Simulation summary

## Cr2Y2C3 in #12, N substitutional on C (3-fold site), 1 in 12
r2SCAN+rVV10 results
ΔE_sub: -1.56 eV

## HgSe in P42/mnm, Ga substituting for Hg, 1 in 16
r2SCAN+D4 results
remark: doubtful
ΔE_sub: -0.42 eV

## Zn2Sr in #191, In substitutional on Zn, 1 in 24
HSE results
ΔE_sub: -0.42 eV

## Cu8Ni3Pt5 in #12, Au substitutional on Pt (site 1 of 3), 1 in 15
optB88-vdW results
remark: doubtful: it includes the strain energy of another functional's geometry
ΔE_sub: 0.38 eV

## Nb2Ti3HfN6 in #123, Na substitutional on Hf, 1 in 4
r2SCAN+SOC results
remark: doubtful: it includes the strain energy of another functional's geometry
ΔE_sub: 1.67 eV

## Pd4SrSi in #51, Y substitutional on Sr, 1 in 4
r2SCAN+SOC results
ΔE_sub: -0.92 eV

## Cu3Au-type Cu3Pd, Fe substitutional on Cu, 1 in 24
GGA-PBEsol results
ΔE_sub: 0.43 eV

## CaCs2F4 in #139, Rb substitutional on Cs, 1 in 10
GGA-PBEsol results
ΔE_sub: 0.12 eV

## boron nitride in #216, Cd substitutional on B, 1 in 27
HSE results
remark: doubtful: it includes the strain energy of another functional's geometry
ΔE_sub: 13.65 eV

## InBi3Se6 in #8, Si substitutional on Bi (site 1 of 3), 1 in 9
r2SCAN+D3(BJ) results
ΔE_sub: 0.95 eV

## MnAu2Ga in Fm-3m, Cd substituting for Ga, 1 in 8
r²SCAN results
ΔE_sub: -0.14 eV

## AlNb2C MAX phase in #194, Sn substitutional on Al, 1 in 8
r2SCAN+SOC results
remark: doubtful: it includes the strain energy of another functional's geometry
ΔE_sub: 0.41 eV

## Pd6SiSb2 in P31m, As substituting for Sb, 1 in 12
GGA-PBEsol results
ΔE_sub: 0.14 eV

## zincblende indium monophosphide in #216, Re substitutional on In, 1 in 16
r²SCAN results
ΔE_sub: 2.30 eV

## Ta2Ba3NaO9 in #164, F substitutional on O (next to 2 Ta), 1 in 18
HSE results
ΔE_sub: -4.11 eV

## Hf6BGe2 in #157, Sc substitutional on Hf (14-fold site), 1 in 18
PET-OMat-S (machine-learned potential) results
ΔE_sub: 0.18 eV

## LuYLa2O6 in #14, Eu substitutional on La, 1 in 8
r²SCAN results
ΔE_sub: 1.74 eV

## distrontium stannate in #138, Ir substitutional on Sn, 1 in 4
GGA-PBEsol results
ΔE_sub: 3.47 eV

## SnTaHfS6 in #156, Se substitutional on S (site 3 of 6), 1 in 24
rVV10 results
ΔE_sub: 0.46 eV

## MgLa2SiO6 in R-3, Cu substituting for Mg, 1 in 7
MS1 results
remark: doubtful: it includes the strain energy of another functional's geometry
ΔE_sub: 5.50 eV

## FeSi-type ruthenium monosilicide, Te substitutional on Ru, 1 in 16
SCAN+rVV10 results
remark: doubtful: it includes the strain energy of another functional's geometry
ΔE_sub: 5.62 eV

## GaTa2C MAX phase, Co substitutional on Ta, 1 in 16
HSE results
ΔE_sub: 2.98 eV

## Cd3HgZn2Te6 in Pm, Sb substituting for Te (next to 1 Cd and 3 Zn), 1 in 12
MACE-MPA-0 (machine-learned potential) results
ΔE_sub: 1.07 eV

## Sr4Nb3O10 in I4/mmm, Ba substituting for Sr (9-fold site), 1 in 8
GGA-PBEsol results
ΔE_sub: 0.18 eV